First-principles data

r2SCAN with HSE06 band edges predicts that the crystalline Sc3Hf/amorphous HfO2 interface, with 2 interfacial O atoms per nm² (remark: a learned potential made the glass; doubtful) has a hole barrier of 4.526 eV.
r2SCAN with HSE06 band edges predicts that the CrTi/amorphous Al2O3 interface (remark: a learned potential made the glass; doubtful) has a hole barrier of 4.671 eV.
r2SCAN with HSE06 band edges gives crystalline RuTc on amorphous HfSiO4 (remark: a learned potential made the glass; doubtful) a hole barrier of 4.099 eV.
r2SCAN+rVV10 with HSE06 band edges predicts that the VS2–monolayer BiOBr interface (remark: this method failed a lab check: a barrier's change between two contacts, against spectra) has a hole barrier of 2.282 eV.
r2SCAN with HSE06 band edges predicts that the Sr/amorphous SiO2 interface (remark: a learned potential made the glass; doubtful) has a hole barrier of 6.449 eV.
r2SCAN with HSE06 band edges predicts that the SrTl/amorphous HfO2 interface (remark: a learned potential made the glass; doubtful) has a hole barrier of 4.545 eV.
r2SCAN with HSE06 band edges gives the CrSi3/amorphous ZrO2 interface (remark: a learned potential made the glass; doubtful) a hole barrier of 4.06 eV.
r2SCAN with HSE06 band edges gives crystalline Ta3YN4 on amorphous ZrO2 (remark: a learned potential made the glass; doubtful) a hole barrier of 4.043 eV.